Calculated properties

formula	case	functional	remark	result
Al2O3(1-102) (α phase, hydroxylated, terminal OH: 4.1 nm⁻², bridging OH: 4.1 nm⁻²)	C atom (in CH3; bonded to 3 H, and to Al of the surface) of reacted AlMe3 (split into C2H6Al (on Al and O) and CH3 (on Al)), surface concentration Γ = 0.82 nm⁻²	HSE06 ΔSCF on r2SCAN+rVV10 geometries	not checked against measurements; other products may be lower	core-level C 1s binding-energy shift (relative to C bonded to 3 H and Al in gaseous AlMe3) -1.93 eV
amorphous HfO2 with 6.7 OH per nm²	C atom (in C7H12HfNO; bonded to 3 H and N; one of 2 alike) of the adsorbed product of the step O-Hf(C5H5)(NMe2)2* + H2O → O-Hf(C5H5)(NMe2)(OH)* + HNMe2 (earlier: HfCp(NMe2)3 binds at O-H and loses NMe2 as HNMe2), coverage 0.84 per nm²	r2SCAN ΔSCF on r2SCAN+rVV10 geometries	not checked against measurements; one small patch, and a learned potential made the glass; the product may have lower forms	core-level C 1s binding-energy shift (relative to C bonded to 3 H and N in gaseous HfCp(NMe2)3) -0.69 eV; initial-state part of the C 1s shift (relative to C bonded to 3 H and N in gaseous HfCp(NMe2)3) -0.07 eV; final-state (screening) part of the C 1s shift (relative to C bonded to 3 H and N in gaseous HfCp(NMe2)3) -0.62 eV
OH- and H-passivated Si(100)-2×1 (one of each per dimer, OH lining one side of the row and H the other)	C atom (in a molecule with no bond to the surface; bonded to O and 2 C) of intact adsorbed acetone, surface concentration Γ = 0.85 nm⁻²	PBEsol ΔSCF on r2SCAN+rVV10 geometries	not checked against measurements; the surface is metastable, as it has a lower form; at best metastable, as a reacted form is lower; less sure, as electrons probably drifted into a level that the hole pulls down; a charge-transfer final state, so the main line may lie higher	core-level C 1s binding-energy shift (relative to C bonded to O and 2 C in gaseous acetone) -1.98 eV
hydroxylated wz-ZnO(0001) (5.6 μ-OH nm⁻²)	C atom (in C5H14NOSn; bonded to 3 H and N; one of 2 alike) of the adsorbed product of the step O-Sn(iPr)(NMe2)2* + H2O → O-Sn(iPr)(NMe2)(OH)* + HNMe2 (earlier: Sn(iPr)(NMe2)3 binds at O-H and loses NMe2 as HNMe2), surface concentration Γ = 0.92 nm⁻²	HSE06 ΔSCF on r2SCAN+rVV10 geometries	not checked against measurements; the slab has an unscreened polarization field; the product may have lower forms	core-level C 1s binding-energy shift (relative to C bonded to 3 H and N in gaseous Sn(iPr)(NMe2)3) -2.21 eV
SiO2 on the basal planes of 4H-SiC	C atom (bonded to 1 N at 1.57 Å and 3 Si at 1.90 to 1.94 Å; bonded to the added N; 1.4 Å into the 4H-SiC from the interface at the Si face (0001) of 4H-SiC) at a Si dangling bond (backed by three C) with N in place of the Si (charge 0; 1.1 Å into the 4H-SiC from the interface at the Si face (0001) of 4H-SiC) in a stack	HSE06 ΔSCF	atoms' shifts narrowly missed their lab check; one small model of the interface	core-level C 1s binding-energy shift (relative to the same atom without the defect) 1.34 eV
Mo(110), with half a layer of O in threefold hollows (2×1)	C atom (bonded to 3 H and N; one of 8 alike) of intact adsorbed Hf(NMe2)4, coverage 0.89 per nm²	RPBE ΔSCF on r2SCAN+rVV10 geometries	not checked against measurements; partly dissociated, with a bond stretched by over 18%; at best metastable, as a reacted form is lower; the hole is probably overscreened in this small cell; a charge-transfer final state, so the main line may lie higher	core-level C 1s binding-energy shift (relative to C bonded to 3 H and N in gaseous Hf(NMe2)4, a mean over 8 such atoms, after adding the adsorbate-free surface's work function) 0.22 eV
hydroxylated α-cristobalite SiO2(101) (single silanols, 4.9 OH/nm²)	C atom (bonded to H, 2 C and Sr; one of 10 alike) of intact adsorbed SrCp2, surface concentration Γ = 0.61 nm⁻²	r2SCAN ΔSCF on r2SCAN+rVV10 geometries	not checked against measurements	core-level C 1s binding-energy shift (relative to C bonded to H, 2 C and Sr in gaseous SrCp2) -1.15 eV; initial-state part of the C 1s shift (relative to C bonded to H, 2 C and Sr in gaseous SrCp2) -0.43 eV; final-state (screening) part of the C 1s shift (relative to C bonded to H, 2 C and Sr in gaseous SrCp2) -0.72 eV
4H-SiC(0001), with one OH on each top Si atom	C atom (bonded to 3 H and C; one of 2 alike) of intact adsorbed AlMe2(OiPr), coverage 1.02 per nm²	PBEsol ΔSCF on r2SCAN+rVV10 geometries	not checked against measurements; an idealized termination	core-level C 1s binding-energy shift (relative to C bonded to 3 H and C in gaseous AlMe2(OiPr)) -0.86 eV
hexagonal La2O3(0001) hydroxylated to 10.0 OH groups/nm²	C atom (in C7H12HfNO; bonded to 3 H and N; one of 2 alike) of the adsorbed product of the step O-Hf(C5H5)(NMe2)2* + H2O → O-Hf(C5H5)(NMe2)(OH)* + HNMe2 (earlier: HfCp(NMe2)3 binds at O-H and loses NMe2 as HNMe2), surface concentration Γ = 0.83 nm⁻²	PBEsol ΔSCF on r2SCAN+rVV10 geometries	not checked against measurements; one of several forms of this termination; the surface is metastable, as it has a lower form; the product may have lower forms; a little less sure, as it converged slowly	core-level C 1s binding-energy shift (relative to C bonded to 3 H and N in gaseous HfCp(NMe2)3) -1.54 eV
bare β-Si3N4 (0001) surface	C atom (bonded to O and Mo; C-O 1.13 Å, C-Mo 2.14 Å) of intact adsorbed Mo(CO)6, surface concentration Γ = 0.67 nm⁻²	HSE06 ΔSCF on r2SCAN+rVV10 geometries	not checked against measurements; the surface is metastable, as it has a lower form; at best metastable, as a reacted form is lower; less sure, as electrons probably drifted into a level that the hole pulls down	core-level C 1s binding-energy shift (relative to C bonded to O and Mo in gaseous hexacarbonylmolybdenum) -0.07 eV
bare Ru(0001)	C atom (bonded to 3 H and C) of intact adsorbed BuPO3H2, coverage 0.63 per nm²	RPBE ΔSCF on r2SCAN+rVV10 geometries	not checked against measurements	core-level C 1s binding-energy shift (relative to C bonded to 3 H and C in gaseous BuPO3H2, after adding the adsorbate-free surface's work function) -1.42 eV
pristine Si0.5Ge0.5(100) with buckled dimers in a p(2×2) arrangement	C atom (bonded to H, 2 C and Ru; one of 8 alike) of intact adsorbed RuCp2, surface concentration Γ = 0.82 nm⁻²	HSE06 ΔSCF on r2SCAN+rVV10 geometries	not checked against measurements; one random arrangement of the alloy; partly dissociated, with a bond stretched by over 18%; less sure, as electrons probably drifted into a level that the hole pulls down	core-level C 1s binding-energy shift (relative to C bonded to H, 2 C and Ru in gaseous RuCp2) -0.03 eV